DFT results

## Pd3PtS4 (Fmmm)
PET-OMAD-S (machine-learned potential) results
ΔH_f: -0.43 eV/atom

## intermetallic HfPt₅Al₄ (P4/mmm)
PBEsol results
atomic volume: 15.0 Å³ per atom

## intermetallic FeCd₂Ag (P4/mmm), (001) plane strained biaxially by +1%
r²SCAN results
total magnetic moment per atom: 0.71 μB/atom

## intermetallic Sr₂OsGa (R3m)
SevenNet-l3i5 (machine-learned potential) results
elastic modulus C11: 61.64 GPa
elastic modulus C12: 60.21 GPa
elastic modulus C13: 0.32 GPa
elastic modulus C33: 1.43 GPa
elastic modulus C44: 0.06 GPa